Q: What does r2SCAN+U give for NaLiWCl6 (space group P-31c)?
A: The net magnetic moment μ is 0.0 μ_B/atom.

Q: What does DFT-r2SCAN give for BaAgAuS2 (space group Cmme)?
A: The energy separation ΔE to the next valence band is 1.06 eV.

Q: What does r2SCAN+U give for AlVW2O8 (space group P2/c)?
A: The shear modulus G is 105 GPa, the Young's modulus E is 272 GPa, the Poisson ratio is 0.30, the D_calc is 7.63 g/cm³, the bulk modulus −V(∂P/∂V) is 230 GPa and the AU is 0.29.

Q: What does r2SCAN+U give for dicalcium ferrite (space group Pbam)?
A: The K0 is 129 GPa.